DFT results

crystal; symmetry; method; Voigt–Reuss–Hill shear modulus [GPa]; Hill Young's modulus EH [GPa]; highest Gamma-point phonon wavenumber of the calculated cell [1/cm]; mixing energy relative to PdAl and NiAl in the P213 structure [meV per atom]; Poisson's ratio (Hill); longitudinal sound velocity vl (polycrystalline) [km/s]
NiPd7Al8; R3; MACE-MPA-0 (machine-learned potential); 65.26; 169.5; 319.3; 8.330; 0.299; 5.554